DFT results

## V_O–2Cl complex near the a-SiO$_2$/a-InGaZnO$_4$ interface in model 2, 1.2 Å into the amorphous InGaZnO4 from interface 1
r2SCAN meta-GGA results
remark: one site in one model; the defect moves or rebonds away from this site; a nearby site is lower; a lower structure may be missing; includes a wider rearrangement of the stack; not checked against measurements
total binding energy with respect to 2 isolated Cl atoms (positive = stable), with the charge state held at +2: 3.82 eV
binding energy of 2 Cl relative to free atoms (positive = bound), with the Fermi level at the valence band maximum of amorphous InGaZnO$_4$: 3.82 eV
−ΔE for the capture of 2 free Cl atoms, E$_F$ at midgap of a-InGaZnO$_4$: 4.44 eV
binding energy of 2 Cl relative to free atoms (positive = bound), with the Fermi level at the conduction band minimum of amorphous InGaZnO$_4$: 5.95 eV